DFT results

## RuY3As2 in P-3m1
r2SCAN, from the Fermi surface results
average plasma frequency: 1.92 eV

## VAlO2F4 in Pc
r2SCAN, of the electrons alone, at long wavelengths results
n_max − n_min: 0.324
optical refractive index: 1.821

## Ta3Pb2S6 in P-3m1
vdW-DF-cx results
magnetic moment: 0.00 μ_B/atom

## LaTe2I in C2/m
a learned potential, on a structure that the potential relaxed and DFT didn't results
volume of the MLFF-optimized structure without DFT optimization: 34.02 A^3/atom
MLIP formation energy (MLIP-relaxed structure, no DFT relaxation): -1.197 eV/atom
MLP-predicted formation energy with respect to competing phases for a structure relaxed by the MLP only, without DFT: 220 meV atom⁻¹

## Cd2AsO4F in C2/c
r2SCAN with independent particles and HSE06's gap, at 589 nm results
birefringence Δn at 589 nm for a photon energy below the direct gap: 0.021
n at 589 nm (for ħω < direct E_g): 1.78

## MgNiAs in Pnma
r2SCAN, for the best-conducting or the mean polarisation results
lowest plasmon energy (best-conducting or mean polarization): 18.05 eV

## TlAuC4N4 in C2/m, gap: own, wavelength: 589, thickness: 500
r²SCAN results
calculated energy of the absorption threshold above the fundamental gap: 0.20 eV
calculated E_P at the smallest direct gap: 0.90 eV
spread in the absorption edge across light polarizations: 0.73 eV
linear absorption coefficient at a wavelength of 589 nm: 0.00 per μm
theoretical maximum solar cell efficiency for a film 500 nm thick: 0.0 %
refractive index at a wavelength of 589 nm: 1.85

## SnPb2F6 in P-1
r2SCAN+rVV10 results
mass per unit volume: 7.39 g/cm3
cohesive energy of the solid: 4.17 eV/atom

## cadmium selenite in Pnma
r²SCAN results
formation energy: -1.12 eV/atom
experimental value: CdSeO3 (phase not stated): formation enthalpy = -139.1 kcal/mol (298 K)

## K2Mg(CO3)2 in R-3m
HSE results
calculated minimum direct band gap: 6.18 eV

## MoTi3Y2O12 in P2_1
r2SCAN, of the electrons alone, at long wavelengths results
optical refractive index: 2.378
n_max − n_min: 0.203

## xenon dichloride in P2/c
HSE results
calculated minimum direct band gap: 4.11 eV

## GaTbLi2 in Fm-3m, temperature: 300, doping: 20
a constant relaxation time in PBEsol with spin-orbit coupling results
thermopower at 300 K for electron doping of 10²⁰ cm⁻³ within the constant scattering time approximation: -13 μV K⁻¹
CRTA Seebeck coefficient α at a p-type carrier density of 10²⁰ cm⁻³ and 300 K: -13 μV K⁻¹

## NaAgAs2S4 in P1
HSE results
calculated E_g: 1.87 eV

## In4NiLa in Cmcm
r²SCAN results
ω_max(Γ) without LO-TO splitting: 216 cm⁻¹
lowest optical phonon frequency: 55 cm⁻¹
frequency ω for in-phase motion of lanthanum and its periodic copies: 99 cm⁻¹

## Ru2ZrSi2 in I4/mmm
PBEsol with the coupling to phonons results
electronic heat capacity coefficient γ_el: 6.16 mJ/(mol K²)

## LaSrH4 in P4/mmm
r²SCAN results
mass per unit volume: 4.05 g/cm3
decomposition energy ΔE_d (compound minus competing phases): 34 meV atom⁻¹
cohesive energy of the solid: 3.18 eV/atom
DOS(E_F): 0.31 per eV per atom

## ScMnFe4 in F-43m
r²SCAN results
volume: 14.0 A^3/atom

## hafnium tribromide in P6_3/mcm
rev-vdW-DF2 results
volume: 30.2 A^3/atom

## K2SnAs2S6 in P-3
r2SCAN, averaged at 300 K results
avg. m_h*: 1.93 mₑ

## WNbHSe4 in P-6m2
r2SCAN, averaged at 300 K results
avg. m_h*: 1.47 mₑ

## Au2BaO4 in I4_1/a
r²SCAN results
bulk modulus B: 104 GPa

## PtPdLi2 in R-3m
optB86b-vdW results
mass per unit volume: 9.55 g/cm3
decomposition energy ΔE_d (compound minus competing phases): 6 meV atom⁻¹
DOS(E_F): 0.32 per eV per atom

## ZnPtSb in F-43m
r²SCAN results
mass per unit volume: 10.69 g/cm3
cohesive energy of the solid: 3.70 eV/atom
DOS(E_F): 0.326 per eV per atom

## CdZn3S4 in P-43m
AMSET (r2SCAN's bands fitted to HSE06's, with spin-orbit coupling) results
S (AMSET, p = 10¹⁹ cm⁻³, T = 300 K): 378 μV K⁻¹
intrinsic hole–polar-phonon scattering rate at 300 K: 79.9 per ps
fraction of hole scattering due to polar phonons in the pure crystal at 300 K: 83 %

## Cd2ZnTe3 in Imm2
r2SCAN+rVV10 results
calculated E_P at the smallest direct gap: 4.10 eV
calculated energy of the absorption threshold above the fundamental gap: 0.10 eV

## Sr2SiP4 in I-42d
r²SCAN results
volume: 23.9 A^3/atom

## GeF3 in P-1
r²SCAN results
formation energy: -2.44 eV/atom

## IrLa2Ge2 in C2/m
r²SCAN results
magnetic moment: 0.00 μ_B/atom

## AlTlNa2S4 in I-4
a calculation of effective masses (r2SCAN on HSE06's structure, without spin-orbit coupling) results
avg. m_h*: 2.04 mₑ
electron density-of-states effective mass: 0.45 mₑ
electron effective mass in the lightest direction: 0.48 mₑ
electron effective mass in the heaviest direction: 0.49 mₑ
CB to CB+1 separation ΔE at the CBM k-point: 2.12 eV
hole density-of-states effective mass: 3.51 mₑ

## calcium hydride iodide in P4/nmm
r²SCAN results
electronic dielectric constant supplied to AMSET: 4.2
valence-band deformation potential: 2.6 eV
maximum p-type thermoelectric figure of merit at 300 K (assumed κ_L): 0.12
hole drift mobility along the second-best axis at T = 300 K from AMSET: 8 cm² V⁻¹ s⁻¹
fraction of hole scattering due to polar phonons in the pure crystal at 300 K: 97 %
AMSET-predicted p-type electrical conductivity at a carrier density of 10¹⁹ cm⁻³ and T = 300 K: 39 S/cm

## Bi2PtSe2S3 in P-3m1
r2SCAN+D4 results
formation energy: -0.40 eV/atom